DFT results

Within PBE, Si4GeC3 (P-43m, No. 215) (remark: doubtful: it includes the strain energy of another functional's geometry) is found to have a ΔE_f of 0.21 eV/atom.